DFT results

r²SCAN+rVV10 run on (101)-oriented alpha-cristobalite SiO₂ with 4.9 Q3 Si-OH surface sites per nm², band of the Hf-O stretch of OH bonded to Hf (mixed with the motion of the slab's own bonds; the highest in wavenumber of 3 such; one mode per cell) at the reacting site before the step Hf-O-H* + TiCl4 → Hf-O-TiCl3* + HCl (earlier: HfCl4 binds at O-H and loses Cl as HCl, then H2O replaces the grafted group's Cl with OH, releasing HCl (three times)), A_cell = 1.6 nm² (remark: such values missed their lab check in r2SCAN+rVV10; less sure, as it couples to atoms that were held) finished: harmonic vibrational frequency = 702 cm-1, harmonic frequency with H replaced by D = 679 cm-1